Relaxed structures from a DFT study of Al(CH3)2Cl adsorbed on Al-terminated Al3Ti(110) precovered with 17.1 Al per nm²

They can include metastable forms and reference structures, such as a clean host or a free molecule. Learned potentials proposed many of the starting structures, and made any amorphous part.

A slab (Al91C2ClH6Ti18), relaxed in rev-vdW-DF2 with the first 48 atoms held:
118
Lattice="10.842 0 0 -2.7105 12.9145 0 0 0 27.5" pbc="T T F"
Al 1.355 2.152 6
Al 4.066 2.152 6
Al 6.776 2.152 6
Al 9.487 2.152 6
Al -1.355 6.457 6
Al 1.355 6.457 6
Al 4.066 6.457 6
Al 6.776 6.457 6
Al -1.355 10.762 6
Al 1.355 10.762 6
Al 4.066 10.762 6
Al 6.776 10.762 6
Al 0 0 7.355
Ti 2.711 0 7.355
Al 5.421 0 7.355
Ti 8.132 0 7.355
Ti 0 4.305 7.355
Al 2.71 4.305 7.355
Ti 5.421 4.305 7.355
Al 8.132 4.305 7.355
Al 0 8.61 7.355
Ti 2.711 8.61 7.355
Al 5.421 8.61 7.355
Ti 8.131 8.61 7.355
Al 1.355 2.152 8.71
Al 4.066 2.152 8.71
Al 6.776 2.152 8.71
Al 9.487 2.152 8.71
Al -1.355 6.457 8.71
Al 1.355 6.457 8.71
Al 4.066 6.457 8.71
Al 6.776 6.457 8.71
Al -1.355 10.762 8.71
Al 1.355 10.762 8.71
Al 4.066 10.762 8.71
Al 6.776 10.762 8.71
Ti 0 0 10.066
Al 2.711 0 10.066
Ti 5.421 0 10.066
Al 8.132 0 10.066
Al 0 4.305 10.066
Ti 2.71 4.305 10.066
Al 5.421 4.305 10.066
Ti 8.132 4.305 10.066
Ti 0 8.61 10.066
Al 2.711 8.61 10.066
Ti 5.421 8.61 10.066
Al 8.131 8.61 10.066
Al 1.356 2.152 11.406
Al 4.065 2.157 11.409
Al 6.781 2.155 11.404
Al 9.481 2.156 11.405
Al 1.351 6.462 11.41
Al 4.069 6.461 11.397
Al 6.777 6.453 11.416
Al 9.483 6.456 11.413
Al -1.359 10.764 11.411
Al 1.355 10.766 11.408
Al 4.062 10.765 11.408
Al 6.777 10.763 11.415
Ti 2.714 0.01 12.711
Ti 8.132 0.008 12.713
Ti -0.005 4.308 12.71
Ti 5.429 4.314 12.715
Ti 2.706 8.616 12.72
Ti 8.12 8.615 12.744
Al -0.01 8.62 12.843
Al -0.001 0.032 12.857
Al 5.424 0.034 12.853
Al 2.712 4.319 12.858
Al 8.135 4.306 12.898
Al 5.411 8.623 12.851
Al 1.359 2.179 14.13
Al 4.069 2.179 14.13
Al 6.784 2.18 14.123
Al 9.483 2.188 14.124
Al 1.349 6.476 14.118
Al 4.074 6.483 14.109
Al 6.781 6.451 14.128
Al 9.474 6.469 14.139
Al -1.345 10.809 14.13
Al 1.369 10.805 14.124
Al 4.069 10.799 14.124
Al 6.786 10.812 14.14
Al 2.722 0.06 15.516
Al 8.137 0.096 15.524
Al 5.446 4.337 15.505
Al -0.071 4.378 15.498
Al 2.78 8.671 15.521
Al 8.209 8.733 15.553
Al 0.009 0.108 15.735
Al 5.433 0.082 15.728
Al 2.691 4.377 15.717
Al 0.09 8.743 15.671
Al 5.486 8.759 15.675
Al 8.082 4.605 16.103
Al 1.412 6.578 16.936
Al 4.122 6.552 16.857
Al 4.054 2.233 16.974
Al 1.348 2.266 16.975
Al 6.772 2.263 16.968
Al 9.46 2.295 16.959
Al -1.221 6.664 16.963
Al -1.324 10.887 16.976
Al 1.396 10.863 16.978
Al 4.092 10.875 16.961
Al 6.812 10.912 16.986
Al 6.867 6.861 17.172
Al 4.72 6.679 19.494
Cl 6.931 7.486 19.454
H 5.561 4.234 19.628
H 3.754 9.076 19.672
H 3.852 4.33 20.115
C 4.827 4.84 20.183
C 3.643 8.143 20.246
H 2.572 7.883 20.261
H 5.131 4.842 21.244
H 3.955 8.349 21.284

A slab (Al91C2ClH6Ti18), relaxed in rev-vdW-DF2 with the first 48 atoms held:
118
Lattice="10.842 0 0 -2.7105 12.9145 0 0 0 27.5" pbc="T T F"
Al 1.355 2.152 6
Al 4.066 2.152 6
Al 6.776 2.152 6
Al 9.487 2.152 6
Al -1.355 6.457 6
Al 1.355 6.457 6
Al 4.066 6.457 6
Al 6.776 6.457 6
Al -1.355 10.762 6
Al 1.355 10.762 6
Al 4.066 10.762 6
Al 6.776 10.762 6
Al 0 0 7.355
Ti 2.711 0 7.355
Al 5.421 0 7.355
Ti 8.132 0 7.355
Ti 0 4.305 7.355
Al 2.71 4.305 7.355
Ti 5.421 4.305 7.355
Al 8.132 4.305 7.355
Al 0 8.61 7.355
Ti 2.711 8.61 7.355
Al 5.421 8.61 7.355
Ti 8.131 8.61 7.355
Al 1.355 2.152 8.71
Al 4.066 2.152 8.71
Al 6.776 2.152 8.71
Al 9.487 2.152 8.71
Al -1.355 6.457 8.71
Al 1.355 6.457 8.71
Al 4.066 6.457 8.71
Al 6.776 6.457 8.71
Al -1.355 10.762 8.71
Al 1.355 10.762 8.71
Al 4.066 10.762 8.71
Al 6.776 10.762 8.71
Ti 0 0 10.066
Al 2.711 0 10.066
Ti 5.421 0 10.066
Al 8.132 0 10.066
Al 0 4.305 10.066
Ti 2.71 4.305 10.066
Al 5.421 4.305 10.066
Ti 8.132 4.305 10.066
Ti 0 8.61 10.066
Al 2.711 8.61 10.066
Ti 5.421 8.61 10.066
Al 8.131 8.61 10.066
Al 1.355 2.148 11.416
Al 4.064 2.157 11.4
Al 6.782 2.157 11.408
Al 9.491 2.152 11.413
Al -1.35 6.458 11.409
Al 1.355 6.459 11.416
Al 4.069 6.462 11.407
Al 6.776 6.46 11.41
Al -1.359 10.764 11.405
Al 1.358 10.766 11.408
Al 4.066 10.764 11.407
Al 6.782 10.766 11.404
Ti 2.705 0.006 12.718
Ti 8.138 0.006 12.706
Ti 0.012 4.31 12.742
Ti 5.428 4.311 12.719
Ti 2.711 8.62 12.711
Ti 8.131 8.618 12.712
Al 2.722 4.318 12.848
Al 8.142 4.316 12.847
Al 5.423 0.016 12.859
Al 10.838 0.001 12.897
Al -0.004 8.643 12.856
Al 5.422 8.643 12.856
Al 1.35 2.147 14.13
Al 4.061 2.179 14.113
Al 6.785 2.174 14.118
Al 9.5 2.163 14.136
Al 1.344 6.507 14.141
Al 4.065 6.497 14.123
Al 6.765 6.501 14.127
Al 9.474 6.504 14.129
Al -1.364 10.79 14.124
Al 1.357 10.789 14.133
Al 4.067 10.791 14.127
Al 6.779 10.798 14.125
Al 2.692 0.04 15.508
Al 8.199 0.069 15.493
Al 5.36 4.368 15.52
Al 2.712 8.674 15.513
Al 8.126 8.703 15.525
Al -0.081 4.426 15.551
Al 5.446 0.077 15.723
Al 2.648 4.44 15.669
Al 8.045 4.453 15.683
Al -0.006 8.709 15.737
Al 5.42 8.704 15.731
Al 0.046 0.297 16.082
Al 4.011 2.249 16.86
Al 6.721 2.28 16.941
Al 9.354 2.357 16.954
Al -1.383 6.589 16.978
Al 1.324 6.59 16.985
Al 4.043 6.559 16.963
Al 6.738 6.578 16.971
Al -1.351 10.888 16.966
Al 1.375 10.854 16.983
Al 4.08 10.867 16.967
Al 6.802 10.895 16.958
Al 1.26 2.549 17.174
Al 3.415 2.402 19.497
Cl 1.19 3.165 19.46
H -0.082 12.854 19.647
H 4.32 4.824 19.665
H 4.332 0.078 20.139
C 3.346 0.567 20.201
H 5.543 3.663 20.233
C 4.466 3.892 20.234
H 3.039 0.57 21.26
H 4.164 4.088 21.277

A slab (Al91C2ClH6Ti18), relaxed in rev-vdW-DF2 with the first 48 atoms held:
118
Lattice="10.842 0 0 -2.7105 12.9145 0 0 0 27.5" pbc="T T F"
Al 1.355 2.152 6
Al 4.066 2.152 6
Al 6.776 2.152 6
Al 9.487 2.152 6
Al -1.355 6.457 6
Al 1.355 6.457 6
Al 4.066 6.457 6
Al 6.776 6.457 6
Al -1.355 10.762 6
Al 1.355 10.762 6
Al 4.066 10.762 6
Al 6.776 10.762 6
Al 0 0 7.355
Ti 2.711 0 7.355
Al 5.421 0 7.355
Ti 8.132 0 7.355
Ti 0 4.305 7.355
Al 2.71 4.305 7.355
Ti 5.421 4.305 7.355
Al 8.132 4.305 7.355
Al 0 8.61 7.355
Ti 2.711 8.61 7.355
Al 5.421 8.61 7.355
Ti 8.131 8.61 7.355
Al 1.355 2.152 8.71
Al 4.066 2.152 8.71
Al 6.776 2.152 8.71
Al 9.487 2.152 8.71
Al -1.355 6.457 8.71
Al 1.355 6.457 8.71
Al 4.066 6.457 8.71
Al 6.776 6.457 8.71
Al -1.355 10.762 8.71
Al 1.355 10.762 8.71
Al 4.066 10.762 8.71
Al 6.776 10.762 8.71
Ti 0 0 10.066
Al 2.711 0 10.066
Ti 5.421 0 10.066
Al 8.132 0 10.066
Al 0 4.305 10.066
Ti 2.71 4.305 10.066
Al 5.421 4.305 10.066
Ti 8.132 4.305 10.066
Ti 0 8.61 10.066
Al 2.711 8.61 10.066
Ti 5.421 8.61 10.066
Al 8.131 8.61 10.066
Al 4.066 2.148 11.416
Al 1.359 2.157 11.397
Al 6.772 2.151 11.413
Al 9.483 2.157 11.41
Al -1.355 6.461 11.408
Al 1.352 6.461 11.408
Al 4.067 6.458 11.415
Al 6.772 6.459 11.411
Al -1.356 10.767 11.409
Al 1.36 10.765 11.404
Al 4.06 10.766 11.405
Al 6.777 10.762 11.406
Ti 2.719 0.009 12.716
Ti 8.127 0.003 12.71
Ti -0.004 4.312 12.719
Ti 5.41 4.311 12.744
Ti 2.711 8.618 12.712
Ti 8.135 8.62 12.711
Al 8.122 4.315 12.843
Al 0.001 0.015 12.858
Al 5.425 0.001 12.897
Al 2.701 4.319 12.851
Al 0.004 8.644 12.853
Al 5.421 8.642 12.857
Al 4.072 2.147 14.127
Al 1.364 2.18 14.11
Al 6.764 2.163 14.138
Al 9.481 2.172 14.118
Al -1.341 6.501 14.124
Al 1.359 6.495 14.123
Al 4.076 6.507 14.141
Al 6.787 6.504 14.13
Al -1.352 10.79 14.131
Al 1.364 10.79 14.123
Al 4.062 10.798 14.124
Al 6.78 10.789 14.129
Al 2.737 0.036 15.508
Al 8.065 0.072 15.497
Al 0.071 4.367 15.52
Al 2.716 8.706 15.523
Al 8.143 8.67 15.516
Al 5.499 4.428 15.553
Al 10.826 0.072 15.718
Al 8.223 4.438 15.672
Al 2.777 4.454 15.676
Al 0.012 8.694 15.728
Al 5.43 8.718 15.736
Al 5.375 0.297 16.096
Al 1.414 2.249 16.858
Al 9.546 2.273 16.936
Al 6.912 2.357 16.96
Al -1.314 6.559 16.978
Al 1.382 6.572 16.96
Al 4.101 6.606 16.987
Al 6.808 6.581 16.975
Al -1.366 10.844 16.975
Al 1.352 10.874 16.968
Al 4.041 10.904 16.959
Al 6.771 10.875 16.975
Al 4.159 2.551 17.17
Al 2.004 2.414 19.494
Cl 4.234 3.165 19.454
H 1.121 4.844 19.645
H 0.061 12.861 19.66
H 1.068 0.102 20.147
C 2.058 0.583 20.208
H -0.11 3.7 20.23
C 0.97 3.919 20.224
H 2.363 0.59 21.268
H 1.279 4.122 21.263

A slab (Al91C2ClH6Ti18), relaxed in rev-vdW-DF2 with the first 48 atoms held:
118
Lattice="10.842 0 0 -2.7105 12.9145 0 0 0 27.5" pbc="T T F"
Al 1.355 2.152 6
Al 4.066 2.152 6
Al 6.776 2.152 6
Al 9.487 2.152 6
Al -1.355 6.457 6
Al 1.355 6.457 6
Al 4.066 6.457 6
Al 6.776 6.457 6
Al -1.355 10.762 6
Al 1.355 10.762 6
Al 4.066 10.762 6
Al 6.776 10.762 6
Al 0 0 7.355
Ti 2.711 0 7.355
Al 5.421 0 7.355
Ti 8.132 0 7.355
Ti 0 4.305 7.355
Al 2.71 4.305 7.355
Ti 5.421 4.305 7.355
Al 8.132 4.305 7.355
Al 0 8.61 7.355
Ti 2.711 8.61 7.355
Al 5.421 8.61 7.355
Ti 8.131 8.61 7.355
Al 1.355 2.152 8.71
Al 4.066 2.152 8.71
Al 6.776 2.152 8.71
Al 9.487 2.152 8.71
Al -1.355 6.457 8.71
Al 1.355 6.457 8.71
Al 4.066 6.457 8.71
Al 6.776 6.457 8.71
Al -1.355 10.762 8.71
Al 1.355 10.762 8.71
Al 4.066 10.762 8.71
Al 6.776 10.762 8.71
Ti 0 0 10.066
Al 2.711 0 10.066
Ti 5.421 0 10.066
Al 8.132 0 10.066
Al 0 4.305 10.066
Ti 2.71 4.305 10.066
Al 5.421 4.305 10.066
Ti 8.132 4.305 10.066
Ti 0 8.61 10.066
Al 2.711 8.61 10.066
Ti 5.421 8.61 10.066
Al 8.131 8.61 10.066
Al 1.356 2.152 11.408
Al 4.066 2.154 11.407
Al 6.779 2.153 11.402
Al 9.483 2.155 11.409
Al 1.351 6.46 11.414
Al 4.068 6.46 11.409
Al 6.779 6.451 11.425
Al 9.482 6.454 11.415
Al -1.36 10.763 11.412
Al 1.357 10.765 11.411
Al 4.063 10.767 11.399
Al 6.778 10.764 11.403
Ti 2.713 0.008 12.71
Ti -0.006 4.311 12.724
Ti 5.428 4.301 12.704
Ti 2.709 8.618 12.72
Ti 8.122 8.61 12.731
Ti 5.422 12.91 12.721
Al -0.008 8.614 12.845
Al 5.415 8.618 12.824
Al 0.002 0.029 12.862
Al 5.424 0.033 12.853
Al 2.712 4.314 12.855
Al 8.132 4.3 12.905
Al 1.354 2.176 14.132
Al 4.066 2.172 14.128
Al 6.785 2.165 14.122
Al 9.478 2.174 14.13
Al 1.35 6.467 14.136
Al 4.074 6.467 14.127
Al -1.352 10.796 14.127
Al 1.367 10.796 14.127
Al 4.07 10.785 14.102
Al 6.775 10.786 14.117
Al 6.783 6.432 14.155
Al 9.47 6.465 14.152
Al 8.122 0.025 15.529
Al 2.702 0.054 15.507
Al 5.449 4.289 15.486
Al -0.113 4.378 15.523
Al 2.757 8.636 15.524
Al 8.184 8.683 15.531
Al 5.457 8.636 15.599
Al 5.418 0.063 15.733
Al 2.678 4.365 15.712
Al 0.069 8.711 15.669
Al -0.008 0.101 15.751
Al 8.045 4.642 16.215
Al 4.148 6.477 16.929
Al 4.063 10.787 16.913
Al 6.805 10.843 16.915
Al 4.04 2.212 16.974
Al 6.759 2.239 16.964
Al 1.333 2.259 16.978
Al 9.442 2.284 16.955
Al 1.424 6.551 16.972
Al -1.239 6.68 17.006
Al 1.372 10.84 16.966
Al -1.336 10.857 16.953
Al 6.808 6.922 17.277
H 3.35 8.517 19.203
Al 5.557 9.951 19.34
Cl 6.977 8.078 19.384
C 3.806 9.229 19.908
H 3.077 10.032 20.096
H 7.535 11.444 20.174
H 5.987 12.314 20.267
C 6.467 11.332 20.415
H 3.974 8.693 20.86
H 6.385 11.077 21.485

A slab (Al91C2ClH6Ti18), relaxed in rev-vdW-DF2 with the first 48 atoms held:
118
Lattice="10.842 0 0 -2.7105 12.9145 0 0 0 27.5" pbc="T T F"
Al 1.355 2.152 6
Al 4.066 2.152 6
Al 6.776 2.152 6
Al 9.487 2.152 6
Al -1.355 6.457 6
Al 1.355 6.457 6
Al 4.066 6.457 6
Al 6.776 6.457 6
Al -1.355 10.762 6
Al 1.355 10.762 6
Al 4.066 10.762 6
Al 6.776 10.762 6
Al 0 0 7.355
Ti 2.711 0 7.355
Al 5.421 0 7.355
Ti 8.132 0 7.355
Ti 0 4.305 7.355
Al 2.71 4.305 7.355
Ti 5.421 4.305 7.355
Al 8.132 4.305 7.355
Al 0 8.61 7.355
Ti 2.711 8.61 7.355
Al 5.421 8.61 7.355
Ti 8.131 8.61 7.355
Al 1.355 2.152 8.71
Al 4.066 2.152 8.71
Al 6.776 2.152 8.71
Al 9.487 2.152 8.71
Al -1.355 6.457 8.71
Al 1.355 6.457 8.71
Al 4.066 6.457 8.71
Al 6.776 6.457 8.71
Al -1.355 10.762 8.71
Al 1.355 10.762 8.71
Al 4.066 10.762 8.71
Al 6.776 10.762 8.71
Ti 0 0 10.066
Al 2.711 0 10.066
Ti 5.421 0 10.066
Al 8.132 0 10.066
Al 0 4.305 10.066
Ti 2.71 4.305 10.066
Al 5.421 4.305 10.066
Ti 8.132 4.305 10.066
Ti 0 8.61 10.066
Al 2.711 8.61 10.066
Ti 5.421 8.61 10.066
Al 8.131 8.61 10.066
Al 1.353 2.15 11.409
Al 4.07 2.15 11.414
Al 6.781 2.155 11.416
Al 9.483 2.158 11.425
Al 1.355 6.456 11.407
Al 4.065 6.457 11.408
Al 6.78 6.455 11.409
Al 9.484 6.457 11.402
Al -1.353 10.757 11.399
Al 1.354 10.759 11.411
Al 4.07 10.761 11.412
Al 6.775 10.76 11.404
Ti 8.141 -0.001 12.732
Ti -0.007 4.309 12.704
Ti 5.427 4.299 12.724
Ti 2.708 8.601 12.71
Ti 8.13 8.614 12.721
Ti 0.002 12.906 12.72
Al -2.705 12.906 12.824
Al 2.719 12.91 12.845
Al 2.709 4.295 12.855
Al 8.13 4.31 12.904
Al -0.003 8.576 12.852
Al 5.419 8.58 12.862
Al 1.347 2.143 14.127
Al 4.071 2.143 14.136
Al 1.355 6.437 14.128
Al 4.067 6.433 14.132
Al 6.785 6.436 14.13
Al 9.478 6.444 14.121
Al -1.359 10.739 14.101
Al 1.343 10.728 14.127
Al 4.063 10.728 14.127
Al 6.778 10.738 14.117
Al 6.793 2.145 14.153
Al 9.48 2.178 14.155
Al 5.535 4.231 15.523
Al -0.028 4.32 15.486
Al 2.721 8.555 15.507
Al 8.142 8.584 15.529
Al 5.368 12.84 15.532
Al -0.047 12.888 15.524
Al 8.095 12.887 15.6
Al 2.743 4.244 15.711
Al 0.005 8.546 15.732
Al 2.642 12.812 15.668
Al 5.431 8.508 15.752
Al 8.219 3.964 16.217
Al 1.273 2.131 16.929
Al -1.352 10.735 16.913
Al 6.748 10.681 16.916
Al 6.66 1.928 17.007
Al 3.997 2.059 16.972
Al 4.089 6.35 16.978
Al 6.822 6.324 16.953
Al -1.337 6.37 16.963
Al 1.382 6.397 16.974
Al 1.339 10.683 16.966
Al 4.047 10.667 16.953
Al 9.455 1.685 17.279
H 2.072 0.081 19.208
Al 7.991 11.568 19.342
Cl 9.289 0.533 19.387
C -1.095 12.28 19.91
H -0.368 11.472 20.088
H 7.516 9.201 20.244
H 5.997 10.122 20.21
C 7.074 10.195 20.421
H -1.256 12.808 20.867
H 7.196 10.43 21.492

A slab (Al90Ti18), relaxed in rev-vdW-DF2 with the first 48 atoms held:
108
Lattice="10.842 0 0 -2.7105 12.9145 0 0 0 27.5" pbc="T T F"
Al 1.355 2.152 6
Al 4.066 2.152 6
Al 6.776 2.152 6
Al 9.487 2.152 6
Al -1.355 6.457 6
Al 1.355 6.457 6
Al 4.066 6.457 6
Al 6.776 6.457 6
Al -1.355 10.762 6
Al 1.355 10.762 6
Al 4.066 10.762 6
Al 6.776 10.762 6
Al 0 0 7.355
Ti 2.711 0 7.355
Al 5.421 0 7.355
Ti 8.132 0 7.355
Ti 0 4.305 7.355
Al 2.71 4.305 7.355
Ti 5.421 4.305 7.355
Al 8.132 4.305 7.355
Al 0 8.61 7.355
Ti 2.711 8.61 7.355
Al 5.421 8.61 7.355
Ti 8.131 8.61 7.355
Al 1.355 2.152 8.71
Al 4.066 2.152 8.71
Al 6.776 2.152 8.71
Al 9.487 2.152 8.71
Al -1.355 6.457 8.71
Al 1.355 6.457 8.71
Al 4.066 6.457 8.71
Al 6.776 6.457 8.71
Al -1.355 10.762 8.71
Al 1.355 10.762 8.71
Al 4.066 10.762 8.71
Al 6.776 10.762 8.71
Ti 0 0 10.066
Al 2.711 0 10.066
Ti 5.421 0 10.066
Al 8.132 0 10.066
Al 0 4.305 10.066
Ti 2.71 4.305 10.066
Al 5.421 4.305 10.066
Ti 8.132 4.305 10.066
Ti 0 8.61 10.066
Al 2.711 8.61 10.066
Ti 5.421 8.61 10.066
Al 8.131 8.61 10.066
Al 1.356 2.152 11.408
Al 4.066 2.153 11.409
Al 6.777 2.153 11.408
Al 9.486 2.153 11.409
Al -1.355 6.457 11.408
Al 1.355 6.457 11.409
Al 4.066 6.457 11.408
Al 6.776 6.458 11.41
Al -1.356 10.762 11.409
Al 1.356 10.762 11.408
Al 4.066 10.762 11.409
Al 6.777 10.763 11.408
Ti 2.711 0.001 12.713
Ti 8.132 0.001 12.713
Ti 0 4.305 12.713
Ti 5.421 4.306 12.713
Ti 2.711 8.611 12.713
Ti 8.132 8.611 12.713
Al 0 0.001 12.859
Al 5.421 0.001 12.859
Al 2.711 4.307 12.86
Al 8.132 4.307 12.86
Al 0 8.61 12.86
Al 5.421 8.61 12.859
Al 1.356 2.155 14.131
Al 4.066 2.155 14.13
Al 6.777 2.156 14.13
Al 9.487 2.155 14.13
Al -1.355 6.46 14.131
Al 1.355 6.46 14.13
Al 4.066 6.46 14.131
Al 6.776 6.46 14.131
Al -1.355 10.764 14.13
Al 1.356 10.764 14.13
Al 4.066 10.764 14.129
Al 6.776 10.765 14.13
Al 2.71 0.005 15.517
Al 8.131 0.005 15.516
Al 0 4.311 15.517
Al 5.421 4.311 15.517
Al 2.711 8.615 15.517
Al 8.132 8.616 15.517
Al -0.001 0.008 15.735
Al 5.42 0.007 15.733
Al 2.711 4.311 15.741
Al 8.131 4.312 15.74
Al 0 8.618 15.739
Al 5.421 8.618 15.738
Al 1.355 2.159 16.969
Al 4.065 2.16 16.965
Al 6.776 2.157 16.969
Al 9.485 2.162 16.965
Al -1.355 6.467 16.97
Al 1.355 6.467 16.965
Al 4.066 6.466 16.97
Al 6.775 6.468 16.965
Al -1.356 10.773 16.965
Al 1.356 10.773 16.97
Al 4.065 10.773 16.964
Al 6.777 10.772 16.97
